Crystal  Space group  experimental value  Method  Calculated band gap [eV]
BaPbZn<sub>2</sub>O<sub>2</sub>S<sub>2</sub>  P3m1, No. 156  -  vdW-DF-cx  2.05
MgBr<sub>2</sub>  Fm-3m, No. 225  MgBr2 (P-3m1): band gap 8.2 eV  HSE06  2.84